{"compound": "Sr₂Zn₃O₅", "space_group": "Immm", "system": "negative charge carriers (e⁻)", "method": "r2SCAN + spin-orbit coupling", "remark": "The undoped crystal's own electrons and holes change the coefficient by 10 μV/K or more up to 10¹⁸ per cm³ at 900 K, and the second set's often at heavier doping and lower temperature too. Those values hang on the gap, and on giving electrons and holes the same relaxation time. r2SCAN usually makes a gap too narrow. HSE06 gives these bands a gap of 2.01 eV", "thermoelectric power at 900 K and a carrier density of 1e+18 cm⁻³ [μV/K]": -476, "thermoelectric power at 900 K and a carrier density of 1e+19 cm⁻³ [μV/K]": -303, "thermoelectric power at 900 K and a carrier density of 1e+20 cm⁻³ [μV/K]": -132}
{"compound": "La2CuSnO6", "space_group": "P21/m", "system": "at 300 K", "method": "r2SCAN", "lattice thermal conductivity along the a axis [W/(m K)]": 3.0, "lattice thermal conductivity along the b axis [W/(m K)]": 3.4, "c-axis lattice thermal conductivity [W/(m K)]": 2.1}